Computed values

| Crystal | Case | Method | Remark | Result |
|---|---|---|---|---|
| a free-standing (001) film of 6 cation layers cut from polar orthorhombic (Pca21) Hf0.5Zr0.5O2 | polar axis c, Hf and Zr in alternate planes, with 2 HF taken up on each face per 26 Å² cell, faces named by its polarization as cut | r²SCAN+rVV10 | not checked against measurements; the film left that phase as it relaxed, and what it became depends on the search; rough, as the bare film leaves this phase | adsorption energy per HF relative to the bare film (negative if favorable) -2.414 eV |
| freestanding ZrO₂ membrane with (011) faces and 8 cation layers, derived from the polar oIII polymorph (Pca2_1) | polar axis c, with 1 × (O added as a peroxide) on each face per 38 Å² cell, faces named by its polarization as cut | one-shot HSE06 on r²SCAN+rVV10 orbitals and geometries | not checked against measurements; the film left that phase as it relaxed, and what it became depends on the search; rough, as the bare film leaves this phase | reaction energy per O added to the bare film as a peroxide from O₂ (negative if favourable) 0.285 eV |